DFT results

## AlGeTe₃ (space group P3̄1m)
r2SCAN+rVV10 shifted to the HSE06 gap results
calculated onset energy in excess of the band gap Eg: 0.22 eV
E_onset (direct absorption, α = 10/μm): 2.14 eV
coefficient of direct absorption for 589 nm light: 9.1 per μm
limiting efficiency of a 0.5-micrometre-thick solar cell based on the direct absorption spectrum: 22.1 %